[LDA] cubic ScAuZnIn in F-43m: volume = 17.5 Å3/atom